First-principles data

Task: estimate the transition-state theory on rev-vdW-DF2//r2SCAN+rVV10 result for the reaction Cl* + H* → HCl(g) (recombinative desorption) at two top atoms that surface each other across a trough (Si-Cl and Ge-H) on otherwise H-covered Si(110) (1.25 nm² cell) (remark: r2SCAN+rVV10 missed its lab check on barriers; the products lie above the transition state).
Answer: log10[k(400 °C)/s⁻¹] -4.0, log10[k(600 °C)/s⁻¹] 0.2, log10[k(800 °C)/s⁻¹] 2.8 and log10[k(1000 °C)/s⁻¹] 4.6

Task: estimate the transition-state theory on rev-vdW-DF2//r2SCAN+rVV10 result for the etch step (*Si)SiF3 + HF(g) + HF(g) → *SiH + HF(g) + SiF4(g) (HF breaking the last Si-Si back bond, with a second HF as the proton's relay; once the site has reacted with 2 HF) on Si(100)-(2×1), with one H on each dimer atom (1.18 nm² cell) (remark: r2SCAN+rVV10 missed its lab check on barriers).
Answer: log10(k/s⁻¹) from the adsorbed state at 25 °C -12.5, log10(k/s⁻¹) from the adsorbed state at 250 °C -2.0 and log10(k/s⁻¹) from the adsorbed state at 600 °C 3.6

Task: estimate the transition-state theory on ωB97M-V//r2SCAN+rVV10 result for the reaction O-HfCl(OH)2* + H2O → O-Hf(OH)3* + HCl (co-reactant's ligand exchange; following O-H* + HfCl4 → O-HfCl3* + HCl and then O-HfCl3* + H2O → O-HfCl2(OH)* + HCl and then O-HfCl2(OH)* + H2O → O-HfCl(OH)2* + HCl; the grafted Hf is bonded to one O and one OH of the surface) on α-cristobalite SiO2(101) with 4.9 Q3 silanols (single Si-OH) per nm² (1.63 nm² slab cell) (remark: r2SCAN+rVV10 missed its lab check on barriers; the products lie above the transition state; the saddle may be that of another motion).
Answer: log10(k/s⁻¹) from the adsorbed state at 300 °C 5.4 and log10(k/s⁻¹) from the adsorbed state at 400 °C 6.5

Task: estimate the transition-state theory on HSE06-D3(BJ)//r2SCAN+rVV10 result for the etch step *NH + HBr(g) → Br (on 1 Si) + *NH-H (HBr splitting its H-Br bond; once the site has reacted with 1 HBr) on bare β-Si3N4(10-10) (1.32 nm² cell) (remark: not checked against measurements; a barrierless path may exist).
Answer: log10(k/s⁻¹) for barrier crossing from the adsorbed state at 25 °C 10.9, log10(k/s⁻¹) for barrier crossing from the adsorbed state at 250 °C 11.3 and log10(k/s⁻¹) for barrier crossing from the adsorbed state at 600 °C 11.5